Computed values

| formula | system | method | remark | result |
|---|---|---|---|---|
| amorphous InGaZnO4 of low density (4.75 g/cm³) | O atom (bonded to 1 Ga and 2 Zn; 3.33 Å from the defect) at interstitial H (charge +1; as a hydroxyl; nearest metals Ga at 2.4 Å, Zn at 2.5 Å, Zn at 2.7 Å, Zn at 2.7 Å and Zn at 3.2 Å) | DFT-r2SCAN | such values missed their lab check; a learned potential made the glass | quadrupole coupling C_Q of ¹⁷O 5.55 MHz; field-gradient asymmetry η 0.45 |
| amorphous oxide with a metal composition of In:Ga:Zn = 1:1:4 | O atom (bonded to 2 In, 1 Ga and 1 Zn; 2.78 Å from the defect) at interstitial H (charge -1; as H on metal; nearest metals Zn at 1.7 Å, In at 2.0 Å, Zn at 2.4 Å, Zn at 3.1 Å and Ga at 3.3 Å) | DFT-r2SCAN | such values missed their lab check; a learned potential made the glass; usually not the lowest form at this charge | quadrupole coupling C_Q of ¹⁷O -1.78 MHz; field-gradient asymmetry η 0.87 |
| amorphous oxide with a metal composition of In:Ga:Zn = 4:2:3 | O atom (bonded to 2 In and 2 Zn; 2.67 Å from the defect) at an O vacancy holding one H (charge -1; as H on metal; the missing O was bonded to 2 In and 2 Zn; nearest metals In at 2.1 Å, Zn at 2.2 Å, Zn at 2.3 Å, In at 2.4 Å and In at 2.8 Å) | LAK on r²SCAN geometries | such values missed their lab check; a learned potential made the glass; it may ionize in a larger cell; metals trap two of the electrons, and in HSE06 such forms are almost never as stable as charge +1 | quadrupole coupling C_Q of ¹⁷O 2.68 MHz |